Simulation summary

Within scalar-relativistic MP2, the nitrogen–chromium neutral-atom pair in isolation (lowest state found, E(AB) − E(A) − E(B)) (remark: not checked against measurements) is found to have an energy relative to the separated atoms at R = 0.35 Å of 999.5 eV, an energy relative to the separated atoms at R = 0.4 Å of 720.6 eV, an energy relative to the separated atoms at R = 0.45 Å of 527.8 eV, an energy relative to the separated atoms at R = 0.5 Å of 385.5 eV, an energy relative to the separated atoms at R = 0.6 Å of 205.2 eV and an energy relative to the separated atoms at R = 0.7 Å of 107.9 eV.

cleavage of chlorine from surface-bound SiH$_{2}$Cl, with SiH$_{2}$ and Cl both staying adsorbed, on NiSi$_{2}$(111) terminated by silicon was studied in rev-vdW-DF2, where its stretched Si-Cl bond length in the TS geometry (bond breaking) equals 2.27 angstrom, its magnitude of the imaginary frequency at the transition state in the rigid-slab approximation equals 77 cm^-1, its q$_{Bader}$(ads) at the TS equals -0.07 e and its ZPE correction to E$_{a}$,fwd equals -0.02 eV.